Relaxed structures from a DFT study of the gas-phase reaction Hf(CH3)2Cp2 + SiH(OSiH3)3 → Hf(Si(OSiH3)3)(CH3)2Cp + CpH; second reactant: a molecular model of a hydride, surface modeled: silica

They can include metastable forms and fragments. Learned potentials proposed many of the starting structures.

A free molecule (7 C, 20 H, 1 Hf, 3 O and 4 Si atoms, singlet), relaxed in ωB97X-D3(BJ):
35
pbc="F F F"
Hf 0.833 1.045 0.336
C 0.355 2.678 -1.124
H 0.836 3.627 -0.824
H 0.786 2.398 -2.106
H -0.714 2.9 -1.29
C 3.043 1.243 0.231
H 3.363 1.041 -0.809
H 3.594 0.544 0.883
H 3.375 2.268 0.48
C -0.609 2.358 1.888
H -1.171 3.196 1.479
C 0.715 2.411 2.402
H 1.349 3.297 2.446
C 1.079 1.107 2.82
H 2.04 0.816 3.242
C -0.016 0.242 2.561
H -0.054 -0.825 2.778
C -1.058 1.018 1.987
H -2.029 0.645 1.66
Si 0.569 -3.619 -2.55
H 0.862 -4.798 -1.696
H -0.884 -3.6 -2.868
H 1.341 -3.72 -3.812
O 1.018 -2.224 -1.799
Si 0.475 -1.478 -0.437
O -0.609 -2.575 0.173
Si -2.086 -2.624 0.868
H -2.767 -3.882 0.478
H -2.909 -1.465 0.422
H -1.965 -2.565 2.348
O -0.538 -0.166 -1.006
Si -1.784 0.119 -2.066
H -2.399 -1.183 -2.418
H -2.777 0.989 -1.392
H -1.264 0.779 -3.284
